## Ti4GeN2 (space group Cmcm)
r2SCAN results
2p-projected electron count per N site in the occupied bands: 4.2
occupied N 2p band centre relative to EF: -5.37 eV

## Y2Ni3PtP4 (space group P-4m2)
r2SCAN results
4d-projected electron count per Y site in the occupied bands: 2.3
occupied Y 4d band centre relative to EF: -3.76 eV
3d-projected electron count per Ni site in the occupied bands: 8.8
occupied Ni 3d band centre relative to EF: -2.76 eV
5d-projected electron count per Pt site in the occupied bands: 8.7
occupied Pt 5d band centre relative to EF: -4.54 eV

## Hf1 N1 Ni1 O1 (space group P2₁/m, no. 11)
r2SCAN results
3d-projected electron count per Ni site in the occupied bands: 8.7
occupied Ni 3d band centre relative to EF: -2.02 eV
5d-projected electron count per Hf site in the occupied bands: 1.9
occupied Hf 5d band centre relative to EF: -4.92 eV
2p-projected electron count per O site in the occupied bands: 4.8
occupied O 2p band centre relative to EF: -5.30 eV

## Fe1 Ga2 Rh5 (space group I4/mmm, no. 139)
r2SCAN results
4p-projected electron count per Ga site in the occupied bands: 2.1
occupied Ga 4p band centre relative to EF: -4.50 eV

## Au1 Np1 Rb1 Te3 (space group Cmcm, no. 63)
r²SCAN+rVV10 results
4p-projected electron count per Rb site in the occupied bands: 6.0
band center ε_4p − E_VBM of occupied Rb states: -11.15 eV
5d-projected electron count per Au site in the occupied bands: 9.7
band center ε_5d − E_VBM of occupied Au states: -3.91 eV
6d-projected electron count per Np site in the occupied bands: 2.4
5f-projected electron count per Np site in the occupied bands: 4.1

## BaAuSeF (space group Cmme)
r2SCAN results
5p-projected electron count per Ba site in the occupied bands: 6.0
band center ε_5p − E_VBM of occupied Ba states: -12.77 eV
5d-projected electron count per Au site in the occupied bands: 9.6
band center ε_5d − E_VBM of occupied Au states: -3.45 eV
4p-projected electron count per Se site in the occupied bands: 4.9
band center ε_4p − E_VBM of occupied Se states: -2.62 eV

## Rb4HgP2S8 (space group P-1)
r²SCAN+rVV10 results
4p-projected electron count per Rb site in the occupied bands: 6.0
band center ε_4p − E_VBM of occupied Rb states: -10.06 eV
5d-projected electron count per Hg site in the occupied bands: 9.9
band center ε_5d − E_VBM of occupied Hg states: -6.87 eV
3p-projected electron count per P site in the occupied bands: 2.8
3p-projected electron count per S site in the occupied bands: 4.8

## Ca1 Ga7 Ni5 (space group Imm2, no. 44)
r2SCAN results
3d-projected electron count per Ni site in the occupied bands: 8.9
occupied Ni 3d band centre relative to EF: -2.00 eV
4s-projected electron count per Ga site in the occupied bands: 1.1
occupied Ga 4s band centre relative to EF: -6.76 eV
4p-projected electron count per Ga site in the occupied bands: 2.3
occupied Ga 4p band centre relative to EF: -3.97 eV

## Co2 Ga5 La1 (space group Immm, no. 71)
r2SCAN results
5d-projected electron count per La site in the occupied bands: 2.1
occupied La 5d band centre relative to EF: -2.45 eV
4f-projected electron count per La site in the occupied bands: 0.2
occupied La 4f band centre relative to EF: -1.41 eV
3d-projected electron count per Co site in the occupied bands: 8.0
occupied Co 3d band centre relative to EF: -1.54 eV

## Fr3 Pa1 Te4 (space group Cmmm, no. 65)
r²SCAN+rVV10 results
6d-projected electron count per Pa site in the occupied bands: 2.8
5f-projected electron count per Pa site in the occupied bands: 1.7
band center ε_5f − E_VBM of occupied Pa states: -0.95 eV
5s-projected electron count per Te site in the occupied bands: 1.7
band center ε_5s − E_VBM of occupied Te states: -10.08 eV
5p-projected electron count per Te site in the occupied bands: 4.7

## BaIr4As12 (space group Im-3)
r2SCAN results
5p-projected electron count per Ba site in the occupied bands: 5.9
occupied Ba 5p band centre relative to EF: -14.52 eV
5d-projected electron count per Ir site in the occupied bands: 7.8
occupied Ir 5d band centre relative to EF: -4.28 eV
4s-projected electron count per As site in the occupied bands: 1.7
occupied As 4s band centre relative to EF: -12.33 eV

## Cu2Sn (space group Fd-3m)
r2SCAN results
3d-projected electron count per Cu site in the occupied bands: 9.8
occupied Cu 3d band centre relative to EF: -3.26 eV
5s-projected electron count per Sn site in the occupied bands: 1.6
occupied Sn 5s band centre relative to EF: -7.09 eV
5p-projected electron count per Sn site in the occupied bands: 2.8
occupied Sn 5p band centre relative to EF: -4.36 eV